Computed values

DFT (LDA) gives MnFe$_2$Ga [P4/mmm, no. 123] an orbital moment m$_{orb}$ of the most strongly magnetic element of 0.014 μB. DFT-PBEsol predicts that Co$_4$PdRu$_3$ [P-6m2, no. 187] (remark: not the ground state) has an electronic density of states near the Fermi level (within about 0.2 eV) of 1.220 states/eV per atom, a DOS spin polarization near E$_F$ of 3.72 % and a highest spin moment of any atom of 1.506 μB. DFT-PBEsol gives lithium orthoantimonate [C2/m, no. 12] a CBM effective mass of 0.44 mₑ. GAM gives Mn3S2Te [P63mc] (remark: doubtful: it includes the strain energy of another functional's geometry) a ΔH$_f$ of -0.57 eV per atom.